First-principles data

CuCoMnSe3 (P2_1/m, no. 11) | r2SCAN+rVV10 | ρλ along the worst axis: 174 ×10⁻¹⁶ Ω m² | transport spin polarization Pt: 22 %
CaZn6 (Pnma, no. 62) | DFT (r2SCAN) | ρλ along the worst axis: 34.0 ×10⁻¹⁶ Ω m²
Fe2Pd8Pt (C2/m, no. 12) | DFT (r2SCAN) | ρλ along the worst axis: 17.8 ×10⁻¹⁶ Ω m² | transport spin polarization Pt: 55 %
BaBiAs2 (C2/m, no. 12) | r2SCAN+rVV10 | ρλ along the worst axis: 369 ×10⁻¹⁶ Ω m²
Ti4VGa5 (P4/mmm, no. 123) | DFT (r2SCAN) | ρλ along the worst axis: 27.8 ×10⁻¹⁶ Ω m²
Ca5In (P4/mmm, no. 123) | DFT (r2SCAN) | ρλ along the worst axis: 22.9 ×10⁻¹⁶ Ω m²
V6Mn5Ir (Immm, no. 71) | DFT (r2SCAN) | ρλ along the worst axis: 15.4 ×10⁻¹⁶ Ω m² | transport spin polarization Pt: 69 %
Zr5NiSn3 (P6_3/mcm, no. 193) | DFT (r2SCAN) | ρλ along the worst axis: 31.5 ×10⁻¹⁶ Ω m²
YMg2Ag2 (P-3m1, no. 164) | DFT (r2SCAN) | ρλ along the worst axis: 18.2 ×10⁻¹⁶ Ω m²
Sc4NiPt2Ag (R-3m, no. 166) | DFT (r2SCAN) | ρλ along the worst axis: 12.2 ×10⁻¹⁶ Ω m²
Nb2Co12P7 (P-6, no. 174) | DFT (r2SCAN) | ρλ along the worst axis: 91.6 ×10⁻¹⁶ Ω m² | transport spin polarization Pt: 44 %
La2Mg3Al (R-3m, no. 166) | DFT (r2SCAN) | ρλ along the worst axis: 21.9 ×10⁻¹⁶ Ω m²
Cu5Ga (P-62m, no. 189) | DFT (r2SCAN) | ρλ along the worst axis: 9.19 ×10⁻¹⁶ Ω m²
TiNbCu2Ge4 (P4mm, no. 99) | DFT (r2SCAN) | ρλ along the worst axis: 89.3 ×10⁻¹⁶ Ω m²
ScTa2Mn9 (R-3m) | DFT (r2SCAN) | ρλ along the worst axis: 49.7 ×10⁻¹⁶ Ω m²
SrPtRuO6 (P312, no. 149) | DFT (r2SCAN) | ρλ along the worst axis: 115 ×10⁻¹⁶ Ω m² | transport spin polarization Pt: 100 %